1. a single W adatom at a close-packed step of Rh(100): transition-state theory on PBEsol (remark: the same calculation in r2SCAN+rVV10 missed its lab check on barriers; the adatom is metastable, as it's lower once it enters or rearranges the surface) terrace hopping rate per path at 25 °C 1.3e-16 s⁻¹, terrace hopping rate per path at 100 °C 6.3e-11 s⁻¹, terrace hopping rate per path at 250 °C 0.00019 s⁻¹, terrace hopping rate per path at 400 °C 0.73 s⁻¹
2. one adsorbed zinc atom at a step with a triangular microfacet (B type) on the (0001) surface of titanium: transition-state theory on PBEsol (remark: the same calculation in r2SCAN+rVV10 missed its lab check on barriers; only a scale, as the barrier is under 3 kT) terrace hopping rate per path at 250 °C 1.6e+11 s⁻¹, terrace hopping rate per path at 400 °C 2.9e+11 s⁻¹
3. one Ru adatom at the A step of Os(0001), the step with a square microfacet: transition-state theory on PBEsol with r²SCAN+rVV10's prefactor (remark: the same calculation in r2SCAN+rVV10 missed its lab check on barriers) terrace hopping rate per path at 25 °C 0.26 s⁻¹, terrace hopping rate per path at 100 °C 120 s⁻¹, terrace hopping rate per path at 250 °C 120000 s⁻¹, terrace hopping rate per path at 400 °C 5.8e+06 s⁻¹
4. one Co adatom at the A step of Re(0001), the step with a square microfacet: transition-state theory on RPBE with r²SCAN+rVV10's prefactor (remark: the same calculation in r2SCAN+rVV10 missed its lab check on barriers; functionals disagree on its spin) terrace hopping rate per path at 25 °C 1.2e+07 s⁻¹, terrace hopping rate per path at 100 °C 1.5e+08 s⁻¹, terrace hopping rate per path at 250 °C 2.6e+09 s⁻¹, terrace hopping rate per path at 400 °C 1.2e+10 s⁻¹
5. a single Sn adatom at an A step (with a square microfacet) of Ir(111): transition-state theory on r²SCAN+rVV10 (remark: this method missed its lab check on barriers; only a scale, as the barrier is under 3 kT) terrace hopping rate per path at 400 °C 8.9e+10 s⁻¹
6. one Zr adatom at the A step of Ru(0001), the step with a square microfacet: transition-state theory on r²SCAN+rVV10 with PBEsol's prefactor (remark: this method missed its lab check on barriers; the slab's magnetism may be an artefact) terrace hopping rate per path at 25 °C 8e+06 s⁻¹, terrace hopping rate per path at 100 °C 1e+08 s⁻¹, terrace hopping rate per path at 250 °C 1.8e+09 s⁻¹, terrace hopping rate per path at 400 °C 8.9e+09 s⁻¹
7. one adsorbed zinc atom at a step with a triangular microfacet (B type) on the (111) surface of aluminum: transition-state theory on RPBE with r²SCAN+rVV10's prefactor (remark: the same calculation in r2SCAN+rVV10 missed its lab check on barriers; only a scale, as the barrier is under 3 kT) terrace hopping rate per path at 25 °C 1.1e+11 s⁻¹, terrace hopping rate per path at 100 °C 1.9e+11 s⁻¹, terrace hopping rate per path at 250 °C 3.7e+11 s⁻¹, terrace hopping rate per path at 400 °C 5.3e+11 s⁻¹
8. one Zn adatom at the A step of Ag(111), the step with a square microfacet: transition-state theory on PBEsol with r²SCAN+rVV10's prefactor (remark: the same calculation in r2SCAN+rVV10 missed its lab check on barriers; only a scale, as the barrier is under 3 kT) terrace hopping rate per path at 25 °C 8.3e+10 s⁻¹, terrace hopping rate per path at 100 °C 1.5e+11 s⁻¹, terrace hopping rate per path at 250 °C 2.9e+11 s⁻¹, terrace hopping rate per path at 400 °C 4.2e+11 s⁻¹
9. one adsorbed platinum atom at a step with a triangular microfacet (B type) on the (111) surface of palladium: transition-state theory on RPBE with PBEsol's prefactor (remark: the same calculation in r2SCAN+rVV10 missed its lab check on barriers; the adatom is metastable, as it's lower once it enters or rearranges the surface; the slab's magnetism may be an artefact; only a scale, as the barrier is under 3 kT) terrace hopping rate per path at 400 °C 1.4e+11 s⁻¹
10. one Al adatom at the A step of Mg(0001), the step with a square microfacet: transition-state theory on RPBE with r²SCAN+rVV10's prefactor (remark: the same calculation in r2SCAN+rVV10 missed its lab check on barriers; the adatom is metastable, as it's lower once it enters or rearranges the surface; only a scale, as the barrier is under 3 kT) terrace hopping rate per path at 25 °C 1.7e+11 s⁻¹, terrace hopping rate per path at 100 °C 2.9e+11 s⁻¹, terrace hopping rate per path at 250 °C 5.4e+11 s⁻¹, terrace hopping rate per path at 400 °C 7.6e+11 s⁻¹
11. one adsorbed gold atom at a step with a triangular microfacet (B type) on the (111) surface of platinum: transition-state theory on r²SCAN+rVV10 with PBEsol's prefactor (remark: this method missed its lab check on barriers; the slab's magnetism may be an artefact; only a scale, as the barrier is under 3 kT) terrace hopping rate per path at 400 °C 8.6e+10 s⁻¹